Calculated properties

Hg3Mg4S6Se in R3m, external pressure of 1 GPa by r²SCAN → volume 24 A^3/atom
PdSO4 in C2/c by GGA-PBEsol → compression modulus 27 GPa
CaPRh in P-6m2 by WC (remark: doubtful) → density of states within about 0.2 eV of the Fermi energy 0.719 states/eV per atom
Al2B6Mg in P6/mmm by DFT-LDA → density of states within about 0.2 eV of the Fermi energy 0.093 states/eV per atom